Relaxed structures from a DFT study of Ca on Al's site in InAlP2 (P-4m2)

They can include metastable forms and reference structures, such as a clean host or a free molecule. Learned potentials proposed many of the starting structures, and made any amorphous part.

A periodic cell (Al11CaIn12P24, charge -1), relaxed in r2SCAN:
48
Lattice="-4.0164 -8.0328 -5.6938 4.0164 -8.0328 5.6938 -8.0328 4.0164 5.6938" pbc="T T T"
Al -6.117 -6.04 -2.896
Al -1.986 -10.087 -2.816
P -2.043 -12.089 -1.596
P -6.01 -4.049 -1.589
P -6.019 -8.021 -1.543
P -1.998 -8.3 -1.366
P -2.003 -3.771 -1.389
In -0.057 -12.042 -0.041
In -4.03 -8.07 0.049
In -8.021 -8.019 0.007
In -7.989 -4.027 -0.027
In -4.037 -3.964 0.03
In 0.019 -3.961 0.038
P -0.281 -14.065 1.383
P -7.735 -1.997 1.392
P -4.009 -6.012 1.546
P 0.006 -6.018 1.516
P -4.052 -10.075 1.594
P 0 -10.079 1.568
P -8.016 -6.019 1.564
P -3.94 -1.97 1.587
P 0.05 -1.97 1.582
Al -2.015 -10.055 2.843
Al -1.985 -6.008 2.814
Ca -10.037 -2.027 2.831
Al -5.931 -1.984 2.841
Al -6.048 -10.056 2.88
Al 1.978 -10.003 2.871
Al -6.006 -6.023 2.853
Al -1.947 -1.992 2.86
P -1.989 -8.012 4.086
P 1.963 -8.001 4.094
P -6.005 -4.006 4.138
P -1.996 -4.013 4.132
P -6.046 -12.055 4.172
P -6.03 -8.033 4.152
P -6.021 0.012 4.158
In 3.946 -8.052 5.656
In -3.971 -8.011 5.659
In -0.011 -8.029 5.688
In -7.997 -4.062 5.728
In -4.002 -4.018 5.692
In 0.002 -4.024 5.698
P -4.057 -6.019 7.247
P -0.104 -6.027 7.248
P -4.017 -2.006 7.244
Al -6.039 -2.012 8.512
Al -2.071 -6.019 8.556

A periodic cell (Al11CaIn12P24, charge +1), relaxed in r2SCAN with forces of up to 0.12 eV/Å left:
48
Lattice="-4.0164 -8.0328 -5.6938 4.0164 -8.0328 5.6938 -8.0328 4.0164 5.6938" pbc="T T T"
Al -6.088 -6.029 -2.916
Ca -1.935 -6.041 -2.402
P -6.045 -8.033 -1.588
P -6.056 -4.028 -1.6
P -2 -12.133 -1.543
P -2.01 -8.529 -1.265
P -2.023 -3.549 -1.292
In -0.009 -16.02 -0.001
In -4.112 -8.085 0.03
In -8.039 -3.992 -0.017
In -4.124 -3.964 0.017
P -8.012 -6.03 1.515
P -4.017 -6.022 1.511
P -0.002 -6.021 1.489
P -7.896 -2 1.473
P -0.09 -14.053 1.557
P -4.051 -10.102 1.574
P 0.018 -10.092 1.569
P 0.039 -1.951 1.588
P -3.98 -1.948 1.56
Al -2.013 -10.039 2.825
Al -9.991 -6.156 2.802
Al -6.027 -6.039 2.83
Al -1.999 -6.027 2.797
Al -5.997 -1.993 2.806
Al -1.979 -2.018 2.829
Al -6.066 -10.048 2.855
P -6.048 -12.041 4.143
P -6.018 -8.035 4.123
P -2.015 -8.023 4.083
P 2.004 -7.949 4.148
P -6.005 -4.016 4.095
P -1.999 -4.028 4.091
P -6.031 0.016 4.11
In -0.027 -8.014 5.65
In -4 -4.009 5.648
In -8.012 -8.079 5.68
In -4 -8.037 5.674
In -7.941 -4.077 5.712
In -0.011 -4.036 5.658
In -4.028 0.004 5.657
In -7.972 0.077 5.723
P -4.025 -6.002 7.206
P -0.073 -6.026 7.225
P -4.016 -2.004 7.197
Al -2.055 -5.999 8.536
Al -6.004 -5.897 8.494
Al -6.019 -2.011 8.472

A periodic cell (Al11CaIn12P24, atomic moments summing to 0.5 μB), relaxed in r2SCAN:
48
Lattice="-4.0164 -8.0328 -5.6938 4.0164 -8.0328 5.6938 -8.0328 4.0164 5.6938" pbc="T T T"
Al -6.098 -6.03 -2.909
Ca -1.979 -6.069 -2.604
P -2.02 -12.107 -1.571
P -6.032 -8.025 -1.57
P -6.032 -4.036 -1.595
P -2.005 -8.463 -1.279
P -2.015 -3.656 -1.347
In -8.015 -4.006 -0.026
In -4.084 -3.961 0.027
In -4.091 -8.072 0.054
P -7.83 -1.999 1.441
P -0.174 -14.058 1.47
P -8.013 -6.022 1.535
P -4.015 -6.012 1.532
P 0.001 -6.015 1.507
P -4.053 -10.089 1.583
P 0.005 -10.084 1.566
P -3.962 -1.959 1.572
P 0.04 -1.96 1.574
Al -2.016 -10.043 2.835
Al -10.008 -6.125 2.819
Al -6.018 -6.029 2.844
Al -1.994 -6.017 2.811
Al -5.964 -1.984 2.819
Al -1.964 -2.005 2.842
Al -6.057 -10.052 2.868
P -6.022 -8.033 4.137
P -1.999 -8.018 4.088
P 1.983 -7.975 4.113
P -6.002 -4.007 4.115
P -1.998 -4.017 4.11
P -6.026 0.016 4.132
P -6.048 -12.05 4.154
In -8.049 -8.053 5.666
In -3.986 -8.025 5.669
In -0.014 -8.021 5.669
In 3.974 -8.016 5.668
In -7.951 -4.06 5.728
In -3.998 -4.012 5.671
In -0.005 -4.031 5.677
In -4.016 0.009 5.676
In -7.992 0.064 5.723
P -4.036 -6.008 7.223
P -0.082 -6.025 7.233
P -4.015 -2.004 7.22
Al -2.057 -6.009 8.542
Al -6.027 -5.935 8.517
Al -6.027 -2.009 8.493

A periodic cell (Al23CaIn24P48, charge -1), relaxed in r2SCAN:
96
Lattice="0 8.0328 11.3876 8.0328 -12.0491 0 8.0328 12.0491 0" pbc="T T T"
In 4.015 -4.022 0.004
In 8.026 -4.015 0.007
In 12.054 -4.012 0.006
In 8.036 0.006 0.008
In 12.044 0.005 0.007
In 8.036 8.028 0.004
P 7.77 -10.038 1.401
P 4.281 2.014 1.398
P 8.092 2.014 1.546
P 11.982 2.011 1.548
P 8.026 6.008 1.543
P 12.054 6.008 1.543
P 8.032 -6.015 1.556
P 4.01 -2.027 1.564
P 8.027 -2.002 1.555
P 12.054 -2 1.556
P 4.011 6.038 1.556
P 8.036 10.023 1.566
Al 10.039 -1.955 2.846
Al 6.1 2.009 2.821
Al 13.976 2.007 2.816
Al 6.019 6.02 2.85
Al 10.038 5.96 2.831
Al 6.022 -6.026 2.852
Al 10.037 -5.911 2.874
Al 6.019 -2.009 2.858
Ca 2.008 2 2.879
Al 10.036 2.004 2.863
Al 10.037 9.924 2.887
Al 6.026 10.039 2.86
P 6.03 0.002 4.146
P 14.051 0.003 4.146
P 6.028 4.014 4.144
P 14.056 4.011 4.136
P 10.038 7.919 4.146
P 6.027 -4.019 4.156
P 10.041 -3.917 4.155
P 10.041 0.017 4.163
P 10.043 3.992 4.152
P 6.02 8.026 4.154
P 2.011 4.313 4.285
P 10.039 11.746 4.305
In 8.022 -7.968 5.712
In 8.037 -4.011 5.709
In 4.033 -0.051 5.727
In 8.027 -0.005 5.706
In 12.055 -0.006 5.707
In 8.032 4.009 5.691
In 12.054 4.01 5.689
In 4.028 4.08 5.719
In 4.012 8.039 5.709
In 8.036 8.02 5.698
In 12.043 8.021 5.698
In 8.014 11.995 5.731
P 4.006 2.02 7.209
P 8.028 2.008 7.248
P 12.052 2.009 7.247
P 8.04 6.008 7.244
P 12.038 6.007 7.242
P 8.039 14.071 7.206
P 8.009 -5.994 7.291
P 8.036 -2.006 7.263
P 4.038 6.059 7.293
P 4.012 10.042 7.268
P 8.011 9.998 7.285
P 12.067 10.002 7.281
Al 5.999 2.018 8.515
Al 10.038 2.002 8.545
Al 10.038 6.012 8.545
Al 14.027 6.02 8.549
Al 10.039 10.028 8.547
Al 6.045 14.074 8.514
Al 10.037 14.065 8.517
Al 6.03 -2.025 8.561
Al 10.037 -2.007 8.568
Al 2.005 6.04 8.559
Al 6.048 6.019 8.552
Al 6.015 10.024 8.566
P 5.996 0.02 9.795
P 2.009 4.014 9.832
P 6.02 4.007 9.837
P 10.04 4.009 9.845
P 14.061 4.013 9.839
P 6.049 8.005 9.831
P 10.039 8.018 9.838
P 14.029 8.008 9.828
P 6.053 12.075 9.794
P 10.041 12.055 9.813
P 10.039 0.007 9.854
P 2.006 8.036 9.867
In 7.986 0.023 11.361
In 4.052 8.006 11.379
In 16.024 8.006 11.38
In 8.036 12.043 11.372
In 12.046 12.042 11.373
In 4.061 12.076 11.359

A periodic cell (Al23CaIn24P48, atomic moments summing to 0.5 μB), relaxed in r2SCAN:
96
Lattice="0 8.0328 11.3876 8.0328 -12.0491 0 8.0328 12.0491 0" pbc="T T T"
In 8.036 -4.009 0.005
In 12.06 -4.01 0
In 4.042 -0.011 0.006
In 8.04 0.012 0.01
In 12.053 0.012 0.008
In 16.039 -0.01 0.011
P 7.844 -10.038 1.465
P 4.218 2.014 1.453
P 8.087 2.015 1.55
P 8.031 6.009 1.544
P 12.051 6.014 1.54
P 8.033 -6.007 1.556
P 4.014 -2.027 1.56
P 8.031 -1.998 1.558
P 12.049 -2.001 1.554
P 11.999 2.015 1.55
P 4.018 6.04 1.551
P 8.036 10.015 1.561
Al 6.02 -6.027 2.849
Al 10.042 -5.896 2.85
Al 10.04 -1.95 2.847
Al 6.09 2.014 2.817
Al 13.994 2.008 2.818
Al 6.024 6.025 2.848
Al 10.04 5.954 2.831
Al 6.02 -2.009 2.858
Al 10.042 2.003 2.852
Al 10.041 9.901 2.86
Al 6.025 10.039 2.854
Ca 2.017 1.979 3.063
P 6.027 -4.02 4.149
P 6.034 0.005 4.147
P 14.058 0 4.147
P 6.035 4.018 4.147
P 14.055 4.014 4.142
P 10.046 -3.915 4.163
P 10.044 0.024 4.167
P 10.046 3.984 4.154
P 10.045 7.91 4.157
P 6.03 8.03 4.151
P 2.015 4.377 4.337
P 10.04 11.651 4.383
In 8.003 -7.963 5.726
In 8.032 -4.01 5.701
In 8.031 -0.004 5.706
In 12.057 -0.004 5.704
In 8.037 4.011 5.692
In 12.051 4.013 5.693
In 4.055 4.087 5.737
In 4.022 8.045 5.702
In 8.036 8.019 5.699
In 12.052 8.017 5.697
In 4.068 -0.053 5.75
In 7.985 11.998 5.755
P 4.019 2.018 7.224
P 12.046 2.009 7.247
P 8.04 14.075 7.224
P 8.015 -5.981 7.302
P 8.039 -2.009 7.263
P 8.034 2.008 7.252
P 8.035 6.007 7.251
P 12.044 6.01 7.251
P 4.038 6.074 7.304
P 4.013 10.045 7.266
P 8.005 9.989 7.301
P 12.076 9.987 7.298
Al 6.018 2.017 8.532
Al 10.039 6.021 8.541
Al 6.032 14.069 8.521
Al 10.044 14.062 8.528
Al 6.044 -2.025 8.572
Al 10.04 -2.007 8.565
Al 10.041 2.005 8.552
Al 2.009 6.038 8.572
Al 6.048 6.031 8.564
Al 14.034 6.028 8.557
Al 6.004 10.025 8.578
Al 10.04 10.035 8.552
P 6.015 0.014 9.811
P 2.009 4.011 9.837
P 6.034 4.014 9.836
P 10.045 4.018 9.843
P 14.062 4.014 9.831
P 10.048 8.023 9.844
P 14.046 8.013 9.844
P 6.038 12.072 9.805
P 10.041 12.056 9.825
P 10.038 0.005 9.856
P 2.004 8.042 9.871
P 6.045 8.015 9.851
In 8.003 0.008 11.384
In 4.024 4.013 11.383
In 8.026 12.042 11.373
In 12.054 12.044 11.373
In 4.045 12.062 11.376
In 8.031 16.058 11.386

A periodic cell (Al11CaIn12P24, net moment 1 μB), relaxed in HSE06:
48
Lattice="-4.0164 -8.0328 -5.6938 4.0164 -8.0328 5.6938 -8.0328 4.0164 5.6938" pbc="T T T"
Al -6.103 -6.032 -2.923
Ca -1.984 -6.072 -2.622
P -2.027 -12.099 -1.566
P -6.028 -8.018 -1.569
P -6.019 -4.046 -1.6
P -2.019 -3.677 -1.352
P -2.004 -8.461 -1.27
In -8.001 -3.998 -0.031
In -4.083 -3.954 0.031
In -4.097 -8.072 0.062
P -7.836 -2.001 1.449
P -0.168 -14.061 1.469
P -8.011 -6.013 1.52
P -4.017 -6.009 1.526
P 0.006 -6.008 1.497
P -4.05 -10.088 1.587
P 0.006 -10.101 1.563
P -3.954 -1.959 1.574
P 0.043 -1.946 1.572
Al -2.014 -10.043 2.844
Al -10.004 -6.122 2.815
Al -6.021 -6.029 2.842
Al -1.992 -6.014 2.805
Al -5.961 -1.982 2.816
Al -1.959 -2.005 2.85
Al -6.058 -10.053 2.872
P -6.02 -8.032 4.143
P -2.002 -8.01 4.09
P 1.98 -7.974 4.118
P -6.006 -4.005 4.118
P -1.996 -4.021 4.12
P -6.031 0.014 4.138
P -6.038 -12.05 4.165
In -8.051 -8.06 5.661
In -3.984 -8.034 5.667
In -0.018 -8.025 5.671
In 3.974 -8.012 5.663
In -7.944 -4.063 5.738
In -4.001 -4.014 5.671
In -0.007 -4.029 5.685
In -4.016 0.009 5.673
In -7.995 0.074 5.724
P -4.043 -6.018 7.212
P -0.099 -6.028 7.227
P -4.014 -2.003 7.212
Al -2.068 -6.009 8.544
Al -6.026 -5.94 8.524
Al -6.024 -2.005 8.496

A periodic cell (Al11CaIn12P24, charge -1), relaxed in HSE06:
48
Lattice="-4.0164 -8.0328 -5.6938 4.0164 -8.0328 5.6938 -8.0328 4.0164 5.6938" pbc="T T T"
Al -6.119 -6.043 -2.902
Al -1.984 -10.087 -2.812
P -2.049 -12.091 -1.591
P -5.995 -4.053 -1.593
P -6.013 -8.02 -1.539
P -1.997 -8.288 -1.373
P -2.005 -3.777 -1.391
In -4.015 -12.053 0.008
In -0.059 -12.045 -0.046
In -4.026 -8.072 0.049
In -8.022 -8.019 0.003
In -7.977 -4.027 -0.034
In -4.036 -3.963 0.033
In 0.015 -3.952 0.042
P -0.272 -14.063 1.389
P -7.746 -2.001 1.397
P -4.013 -6.015 1.541
P 0.007 -6.017 1.504
P -4.057 -10.072 1.596
P 0.007 -10.094 1.568
P -8.018 -6.014 1.554
P -3.939 -1.971 1.587
P 0.055 -1.958 1.58
Al -2.013 -10.055 2.841
Al -1.985 -6.006 2.81
Ca -10.039 -2.023 2.834
Al -5.933 -1.984 2.841
Al -6.051 -10.059 2.887
Al 1.983 -10.001 2.876
Al -6.011 -6.02 2.855
Al -1.944 -1.994 2.861
P -1.986 -8.01 4.086
P 1.961 -7.997 4.098
P -6.016 -4.004 4.146
P -1.996 -4.015 4.139
P -6.041 -12.059 4.184
P -6.027 -8.031 4.158
P -6.029 0.012 4.166
In -3.966 -8.014 5.656
In -0.012 -8.032 5.688
In 3.944 -8.047 5.654
In -8.002 -4.071 5.735
In -4.006 -4.019 5.69
P -4.058 -6.023 7.236
P -0.111 -6.028 7.239
P -4.014 -2.007 7.234
Al -6.037 -2.011 8.509
Al -2.074 -6.02 8.557

A periodic cell (Al11CaIn12P24, net moment 1 μB), relaxed in HSE06:
48
Lattice="-4.0164 -8.0328 -5.6938 4.0164 -8.0328 5.6938 -8.0328 4.0164 5.6938" pbc="T T T"
Al -6.104 -6.053 -2.91
Ca -1.988 -5.861 -2.642
P -2.032 -12.103 -1.584
P -6.024 -8.039 -1.561
P -6.042 -4.054 -1.595
P -2.002 -8.273 -1.419
P -2.016 -3.496 -1.193
In -0.035 -12.084 -0.044
In -4.033 -8.108 0.017
In -8.025 -4.028 -0.015
In -4.148 -3.995 0.07
P -7.834 -2.01 1.436
P -0.179 -14.06 1.465
P 0 -10.102 1.548
P -4.013 -6.055 1.525
P 0.008 -6.056 1.504
P -8.02 -6.042 1.533
P -4.049 -10.093 1.574
P -3.96 -1.966 1.571
P 0.048 -1.958 1.587
Al -2.016 -10.061 2.832
Al -6.021 -6.049 2.836
Al -1.992 -6.023 2.804
Al -5.97 -2.012 2.82
Al -6.048 -10.068 2.861
Al -10.002 -6.086 2.865
Al -1.962 -2.017 2.855
P -6.027 -8.05 4.137
P -1.997 -8.028 4.079
P 1.989 -7.99 4.134
P -6.014 -4.03 4.118
P -1.998 -4.035 4.119
P -6.024 -0.008 4.133
P -6.044 -12.066 4.157
In -3.982 -8.051 5.645
In -0.025 -8.028 5.67
In 3.993 -8.022 5.683
In -8.003 -4.094 5.696
In -4.01 -4.032 5.661
In 0 -4.037 5.682
In -4.006 -0.011 5.68
In -7.931 0.04 5.778
P -4.042 -6.04 7.208
P -0.094 -6.037 7.23
P -4.013 -2.029 7.213
Al -2.066 -6.025 8.543
Al -6.037 -5.91 8.481
Al -6.02 -2.014 8.5

A periodic cell (Al11CaIn12P24, charge +1), relaxed in HSE06:
48
Lattice="-4.0164 -8.0328 -5.6938 4.0164 -8.0328 5.6938 -8.0328 4.0164 5.6938" pbc="T T T"
Al -6.09 -6.035 -2.934
Ca -1.941 -6.033 -2.434
P -6.041 -8.026 -1.581
P -6.045 -4.045 -1.607
P -2.011 -12.126 -1.542
P -2.01 -8.517 -1.263
P -2.027 -3.55 -1.291
In -0.014 -16.012 -0.011
In -4.111 -8.086 0.038
In -8.023 -3.982 -0.019
In -4.125 -3.964 0.022
P -8.013 -6.021 1.5
P -4.022 -6.021 1.512
P 0.004 -6.023 1.487
P -7.897 -1.998 1.481
P -0.085 -14.052 1.554
P -4.05 -10.103 1.578
P 0.006 -10.11 1.566
P -3.963 -1.949 1.56
P 0.039 -1.937 1.581
Al -2.018 -10.041 2.839
Al -9.99 -6.149 2.799
Al -6.033 -6.037 2.832
Al -1.998 -6.019 2.794
Al -5.988 -1.992 2.798
Al -1.972 -2.016 2.84
Al -6.065 -10.048 2.865
P -6.012 -8.033 4.134
P -2.012 -8.011 4.083
P -6.005 -4.012 4.096
P -2.002 -4.027 4.105
P -6.033 0.012 4.115
P -6.039 -12.043 4.156
P 1.993 -7.958 4.151
In -8.018 -8.086 5.67
In -3.992 -8.046 5.673
In -0.033 -8.015 5.655
In -7.936 -4.082 5.714
In -4.007 -4.014 5.652
In -0.014 -4.036 5.666
In -4.028 0.001 5.66
In -7.973 0.075 5.723
P -4.027 -6.014 7.195
P -0.09 -6.026 7.223
P -4.009 -2.009 7.193
Al -2.066 -6 8.541
Al -6.007 -5.901 8.486
Al -6.012 -2.013 8.475

A periodic cell (Al11CaIn12P24, net moment 1 μB), relaxed in DD-RSH-CAM:
48
Lattice="-4.0164 -8.0328 -5.6938 4.0164 -8.0328 5.6938 -8.0328 4.0164 5.6938" pbc="T T T"
Al -6.105 -6.032 -2.925
Ca -1.984 -6.073 -2.617
P -2.027 -12.101 -1.573
P -6.028 -8.017 -1.576
P -6.02 -4.047 -1.608
P -2.02 -3.673 -1.355
P -2.004 -8.463 -1.273
In -8 -3.998 -0.032
In -4.087 -3.954 0.031
In -4.099 -8.073 0.062
P -0.166 -14.061 1.477
P -8.011 -6.013 1.526
P -4.017 -6.009 1.532
P 0.005 -6.008 1.5
P -7.837 -2.001 1.457
P -4.051 -10.089 1.594
P 0.005 -10.103 1.569
P -3.951 -1.958 1.58
P 0.044 -1.945 1.578
Al -2.014 -10.043 2.844
Al -10.004 -6.124 2.816
Al -6.022 -6.029 2.843
Al -1.992 -6.014 2.805
Al -5.959 -1.983 2.815
Al -6.059 -10.053 2.873
Al -1.957 -2.005 2.851
P -6.02 -8.032 4.137
P -2.002 -8.009 4.084
P 1.98 -7.973 4.112
P -6.005 -4.005 4.11
P -1.996 -4.021 4.114
P -6.031 0.014 4.131
P -6.038 -12.05 4.16
In -8.051 -8.06 5.66
In -3.983 -8.034 5.667
In -0.018 -8.025 5.67
In 3.974 -8.012 5.663
In -7.941 -4.065 5.738
In -4.001 -4.014 5.67
In -0.005 -4.029 5.684
In -4.015 0.009 5.673
In -7.993 0.074 5.725
P -4.044 -6.018 7.217
P -0.101 -6.028 7.232
P -4.014 -2.003 7.217
Al -2.069 -6.008 8.545
Al -6.027 -5.938 8.524
Al -6.024 -2.006 8.494

A periodic cell (Al11CaIn12P24, charge -1), relaxed in DD-RSH-CAM:
48
Lattice="-4.0164 -8.0328 -5.6938 4.0164 -8.0328 5.6938 -8.0328 4.0164 5.6938" pbc="T T T"
Al -6.122 -6.043 -2.902
Al -1.983 -10.089 -2.812
P -2.049 -12.092 -1.598
P -5.995 -4.054 -1.601
P -6.013 -8.019 -1.545
P -1.997 -8.289 -1.378
P -2.006 -3.777 -1.397
In -4.014 -12.053 0.008
In -0.059 -12.043 -0.047
In -4.027 -8.072 0.05
In -8.022 -8.018 0.003
In -7.976 -4.028 -0.034
In -4.038 -3.962 0.033
In 0.015 -3.951 0.042
P -0.273 -14.063 1.394
P -7.745 -2.001 1.403
P -4.013 -6.014 1.546
P 0.006 -6.017 1.508
P -4.058 -10.072 1.602
P 0.007 -10.095 1.575
P -8.017 -6.014 1.56
P -3.937 -1.971 1.593
P 0.057 -1.958 1.586
Al -2.014 -10.055 2.842
Al -1.985 -6.006 2.81
Ca -10.04 -2.023 2.834
Al -5.93 -1.983 2.842
Al -6.052 -10.059 2.888
Al 1.982 -10 2.877
Al -6.01 -6.02 2.856
Al -1.942 -1.994 2.863
P -1.985 -8.009 4.08
P 1.961 -7.995 4.092
P -6.016 -4.003 4.14
P -1.995 -4.015 4.133
P -6.041 -12.059 4.18
P -6.026 -8.031 4.153
P -6.029 0.012 4.161
In -3.965 -8.013 5.655
In -0.012 -8.033 5.688
In 3.943 -8.049 5.654
In -8.001 -4.073 5.735
In -4.006 -4.019 5.689
P -4.059 -6.024 7.242
P -0.114 -6.028 7.244
P -4.014 -2.007 7.239
Al -6.038 -2.011 8.508
Al -2.076 -6.02 8.558

A periodic cell (Al11CaIn12P24, net moment 1 μB), relaxed in DD-RSH-CAM:
48
Lattice="-4.0164 -8.0328 -5.6938 4.0164 -8.0328 5.6938 -8.0328 4.0164 5.6938" pbc="T T T"
Al -6.105 -6.053 -2.911
Ca -1.986 -5.857 -2.633
P -2.031 -12.103 -1.589
P -6.024 -8.038 -1.568
P -6.043 -4.055 -1.602
P -2.003 -8.276 -1.424
P -2.017 -3.493 -1.196
In -0.035 -12.085 -0.044
In -4.035 -8.108 0.017
In -8.026 -4.028 -0.016
In -4.149 -3.994 0.069
P -7.835 -2.01 1.444
P -0.177 -14.061 1.475
P -4.013 -6.055 1.53
P 0.008 -6.057 1.507
P -8.018 -6.042 1.537
P -4.049 -10.093 1.58
P 0 -10.103 1.554
P -3.959 -1.965 1.578
P 0.049 -1.957 1.594
Al -2.016 -10.061 2.831
Al -6.02 -6.049 2.836
Al -1.991 -6.023 2.803
Al -5.969 -2.012 2.82
Al -6.049 -10.069 2.861
Al -10 -6.088 2.863
Al -1.961 -2.018 2.855
P -6.027 -8.05 4.132
P -1.997 -8.028 4.073
P 1.99 -7.987 4.127
P -6.013 -4.03 4.111
P -1.997 -4.035 4.113
P -6.024 -0.007 4.127
P -6.044 -12.066 4.151
In -3.981 -8.051 5.645
In -0.025 -8.029 5.669
In 3.992 -8.021 5.683
In -8.001 -4.095 5.695
In -4.01 -4.033 5.661
In 0 -4.038 5.682
In -4.006 -0.011 5.678
In -7.931 0.04 5.777
P -4.043 -6.04 7.214
P -0.096 -6.038 7.235
P -4.012 -2.029 7.217
Al -2.068 -6.025 8.544
Al -6.038 -5.909 8.482
Al -6.02 -2.013 8.498

A periodic cell (Al11CaIn12P24, charge +1), relaxed in DD-RSH-CAM:
48
Lattice="-4.0164 -8.0328 -5.6938 4.0164 -8.0328 5.6938 -8.0328 4.0164 5.6938" pbc="T T T"
Al -6.092 -6.036 -2.936
Ca -1.94 -6.034 -2.427
P -6.043 -8.024 -1.59
P -6.046 -4.046 -1.616
P -2.009 -12.128 -1.549
P -2.01 -8.522 -1.264
P -2.027 -3.547 -1.294
In -0.014 -16.011 -0.01
In -4.115 -8.086 0.038
In -8.023 -3.981 -0.02
In -4.129 -3.964 0.021
P -8.013 -6.02 1.505
P -4.022 -6.021 1.518
P 0.004 -6.023 1.491
P -7.899 -1.998 1.488
P -0.082 -14.052 1.564
P -4.051 -10.105 1.585
P 0.006 -10.112 1.572
P -3.961 -1.947 1.566
P 0.04 -1.934 1.587
Al -2.017 -10.04 2.839
Al -9.989 -6.152 2.8
Al -6.033 -6.037 2.832
Al -1.997 -6.019 2.793
Al -5.987 -1.992 2.796
Al -1.97 -2.017 2.841
Al -6.065 -10.048 2.866
P -6.012 -8.032 4.128
P -2.013 -8.011 4.076
P 1.994 -7.956 4.145
P -6.004 -4.011 4.088
P -2.001 -4.028 4.099
P -6.033 0.011 4.107
P -6.04 -12.042 4.151
In -8.018 -8.087 5.669
In -3.991 -8.046 5.673
In -0.032 -8.016 5.653
In -7.932 -4.083 5.715
In -4.007 -4.014 5.651
In -0.012 -4.035 5.664
In -4.028 0.001 5.659
In -7.969 0.077 5.724
P -4.028 -6.014 7.201
P -0.093 -6.027 7.228
P -4.009 -2.009 7.198
Al -2.067 -6 8.542
Al -6.008 -5.899 8.486
Al -6.013 -2.014 8.473
